{"formula": "Cr2RuSb6", "sg": "I4/mcm", "xc": "r2SCAN+rVV10", "remark": "the magnetic order is undecided", "largest atomic moment [μB]": 3.53, "magnetisation [T]": 0.44, "size of the spin polarisation at Fermi level [%]": 47, "lead of parallel spins over the best other order [meV per magnetic atom]": 1}
{"formula": "Ba4CaGe", "sg": "P4/nmm", "xc": "DFT-r2SCAN", "remark": "the magnetic order is undecided", "largest atomic moment [μB]": 0.07, "magnetisation [T]": 0.01}
{"formula": "Mn2PdBi2", "sg": "P3m1", "xc": "r2SCAN+rVV10", "largest atomic moment [μB]": 4.27, "magnetisation [T]": 0.40, "size of the spin polarisation at Fermi level [%]": 6, "lead of parallel spins over the best other order [meV per magnetic atom]": -9}
{"formula": "KFe(HAsO4)(H2AsO4)2·H2O", "sg": "Pc", "xc": "r2SCAN+U+rVV10", "largest atomic moment [μB]": 4.05, "magnetisation [T]": 0.00, "lead of parallel spins over the best other order [meV per magnetic atom]": -2}
{"formula": "Ag4RuO5", "sg": "P-1", "xc": "DFT-r2SCAN", "largest atomic moment [μB]": 1.32, "lead of parallel spins over the best other order [meV per magnetic atom]": -65}
{"formula": "Ni3MnO6", "sg": "R3", "xc": "r2SCAN+U", "largest atomic moment [μB]": 2.54, "magnetisation [T]": 0.13, "lead of parallel spins over the best other order [meV per magnetic atom]": -28}
{"formula": "Mn2Zn3Sb4", "sg": "Cm", "xc": "r2SCAN+rVV10", "largest atomic moment [μB]": 4.22, "size of the spin polarisation at Fermi level [%]": 7}
{"formula": "Fe2HfSe4", "sg": "C2/m", "xc": "r2SCAN+rVV10", "largest atomic moment [μB]": 3.03, "magnetisation [T]": 0.00, "lead of parallel spins over the best other order [meV per magnetic atom]": -66}
{"formula": "FeHfZrS5", "sg": "P21/m", "xc": "r2SCAN+rVV10", "largest atomic moment [μB]": 3.37, "magnetisation [T]": 0.00, "lead of parallel spins over the best other order [meV per magnetic atom]": -93}
{"formula": "Ga2SnVO4", "sg": "P1", "xc": "r2SCAN+U+rVV10", "largest atomic moment [μB]": 2.12, "magnetisation [T]": 0.00, "size of the spin polarisation at Fermi level [%]": 0.00, "lead of parallel spins over the best other order [meV per magnetic atom]": -143}
{"formula": "Co13Pt3", "sg": "Pmm2", "xc": "DFT-r2SCAN", "largest atomic moment [μB]": 2.03, "magnetisation [T]": 1.57, "size of the spin polarisation at Fermi level [%]": 61, "lead of parallel spins over the best other order [meV per magnetic atom]": 37}
{"formula": "Cu3WO6", "sg": "Pa-3", "xc": "r2SCAN+U", "largest atomic moment [μB]": 0.62, "magnetisation [T]": 0.00, "lead of parallel spins over the best other order [meV per magnetic atom]": -22}